formula & symmetry & functional & result \\
\hline
Rh$_3$YAs & I4mm, No. 107 & r²SCAN & ΔE$_f$ -0.78 eV/atom \\
(100)-oriented Cd$_5$TeS$_4$ surface & I$\bar{4}$m2, No. 119 & r²SCAN & semilocal electron affinity χ = E$_{vac}$ − E$_C$ 4.75 eV; VBM depth below vacuum (semi-local functional) 5.64 eV \\
Al$_4$Cu$_3$AgTe$_8$ & P1, No. 1 & HSE & calculated band gap E$_g$ 2.19 eV \\
Ba8Ti3Nb4O24 & P3m1 & r²SCAN & total magnetic moment per atom 0.00 Bohr magnetons per atom \\